Calculations on Ge(In) in InZnAuBa (R3m) (substitution level 1/8) with r2SCAN yield a lattice constant a of 4.572 Å, a lattice constant c of 18.23 Å, a mean distance from the doped site to its 6 nearest neighbours of 2.857 Å and a change in volume per atom of -1.213 %.
Calculations on a substitutional vanadium impurity at the nickel site (site 1 of 2) in La438 (I4/mmm) (substitution level 1/6) with HSE03 yield a density of states within about 0.4 eV of the Fermi level of 0.059 states/eV per atom, a spin polarisation near the Fermi level of 84.36 %, a net spin moment of the cell of 7 μB and a largest spin moment on one atom of 1.873 μB.
With r2SCAN, we obtain for Te(Bi) (site 1 of 2) in Bi2ScNaO6 (R3) (doped with 25% tellurium) a lattice constant a of 5.569 Å, a lattice constant c of 15.80 Å, a mean distance from the doped site to its 6 nearest neighbours of 1.954 Å and a change in volume per atom of 0.832 %.
With mBEEF, we obtain for the (001) surface of Pd6Au5In (Immm) (18.7 Å film) a work function of 5.2 eV.